When mercuric fluoride (space group Fm$\bar{3}$m) is calculated with PBE+D3(BJ), the calculated band gap is 1.29 eV.